First-principles data

BaBi2O4 in C2/m, biaxially strained by +2.4% in the (100) plane / PET-OMAD-S+D3(BJ) (machine-learned potential) / lowest optical phonon at the zone centre (negative if imaginary) 40.86 cm⁻¹
CuI in C2/m / HSE06+D3(BJ) / lowest optical phonon at the zone centre (negative if imaginary) -63.17 cm⁻¹
Ag8CuNi in Cmmm / r²SCAN / lowest optical phonon at the zone centre (negative if imaginary) 67.27 cm⁻¹
CaMgSbH in P4/nmm, keeping the CaMgBiH lattice / PBEsol / lowest optical phonon at the zone centre (negative if imaginary) 82.32 cm⁻¹
IrAg2CuAl4 in P3m1, +1.6% uniaxial strain along [11-20] / PBEsol / lowest optical phonon at the zone centre (negative if imaginary) 37.29 cm⁻¹
Sc2IrCu in Fm-3m, +0.8% biaxial strain in the (110) plane / MACE-MPA-0 (machine-learned potential) / lowest optical phonon at the zone centre (negative if imaginary) 73.40 cm⁻¹
Zr3CuZn2 in P4/mmm, keeping the Ti3CuZn2 lattice / PBEsol / lowest optical phonon at the zone centre (negative if imaginary) 108.3 cm⁻¹
Ga2AlBP4 in P-42m, keeping the Ga2AlBAs4 lattice / PET-OMat-S (machine-learned potential) / lowest optical phonon at the zone centre (negative if imaginary) 113.9 cm⁻¹